Compound & Symmetry & System & Theory & Remark & Result \\
\hline
YInV$_2$O$_8$(100) slab & I$\bar{4}$m2, No. 119 & slab thickness = 3.5 Å & GGA-PBEsol & - & electron affinity χ 5.08 eV \\
SrY$_2$S$_3$(11$\bar{2}$0) slab & P$\bar{3}$m1, No. 164 & slab thickness = 7.9 Å & r²SCAN & - & work function Φ 2.31 eV \\
Mg3Pd2AuGa3 & P-62m & neutral Ga vacancy, 27-atom cell, from the pure elements & GGA-PBEsol & doubtful & E$_f$ 1.27 eV \\
KGeVCl6 & P312 & - & PET-OMat-S (machine-learned potential) & - & B$_0$ 16 GPa \\
Pd$_2$Au$_2$Ag$_3$(110) slab & C2/m, No. 12 & slab thickness = 11.0 Å & optB88-vdW & - & work function Φ 5.12 eV \\
MgCuAs(11$\bar{2}$0) slab & P3m1, No. 156 & slab thickness = 8.2 Å & r²SCAN & - & calculated bandgap energy 0.42 eV \\
CsLaTe$_2$(11$\bar{2}$0) slab & R3m, No. 160 & slab thickness = 7.0 Å & SG4 & - & electron affinity χ 2.51 eV \\
AuCu5 & P-62m & (10-10) surface, 15.6 Å film & HSEsol & - & calculated bandgap energy 0.00 eV \\
Na2SVO4F3 & P-1 & neutral V vacancy (site 1 of 2), 44-atom cell, from the pure elements & HSE & doubtful: it includes the strain energy of another functional's geometry & E$_f$ 9.59 eV \\
LaYAuZn & P4mm & - & r²SCAN & - & lattice parameter a 3.660 angstrom; c-axis lattice parameter 7.347 angstrom; crystallographic density D$_x$ 8.268 g/cm³; average nearest-neighbour interatomic distance 3.108 angstrom; shortest interatomic distance d$_{min}$ 3.044 angstrom \\
AgAlSiSe$_4$ & I$\bar{4}$, No. 82 & - & TASK & - & effective mass of electrons 0.28 m0 \\
Ag$_3$In(001) slab & Pmmn, No. 59 & slab thickness = 10.2 Å & TM & - & work function Φ 4.27 eV \\
ordered W$_{0.5}$Mo$_{4.5}$Ge$_2$Si & P1, No. 1 & neutral Mo-site vacancy (site 5 of 8), supercell of 32 atoms & AM05 & - & density of states within about 0.4 eV of the Fermi energy 0.610 states/eV per atom \\
FrSnTe$_3$(001) slab & P$\bar{1}$, No. 2 & slab thickness = 7.1 Å & GGA-PBEsol & - & electron affinity χ 3.18 eV \\
BeCu$_2$Br$_4$(100) slab & I$\bar{4}$2m, No. 121 & slab thickness = 14.0 Å & SCAN+rVV10 & - & E$_{vac}$ − E$_{VBM}$ 5.80 eV \\
VHf$_2$TaC$_4$(11$\bar{2}$0) slab & R$\bar{3}$m, No. 166 & slab thickness = 7.9 Å & PET-OMAD-S (machine-learned potential) & - & surface energy 3.47 J m-2 \\